Simulation summary

| formula | functional | Ta-C distance (reacting bond in the first reactant) [Å] | Ta-C Mayer bond order (reacting bond in the first reactant) | Hirshfeld charge on the Ta in the first reactant [e] | B-H distance (reacting bond in the second reactant) [Å] | B-H Mayer bond order (reacting bond in the second reactant) | Hirshfeld charge on the B in the second reactant [e] |
|---|---|---|---|---|---|---|---|
| gas-phase formation of TaH3Cl2 and BH2CH3 from TaH2(CH3)Cl2 and BH3 via ligand exchange | ωB97X-D3(BJ) | 2.12 | 1.11 | 0.59 | 1.20 | 0.98 | 0.18 |